First-principles data

r2SCAN+rVV10 with HSE06 band edges gives LiZnN(110)/GaAs(110) a valence offset (film less substrate) of -0.748 eV and a conduction offset (film less substrate) of -0.155 eV.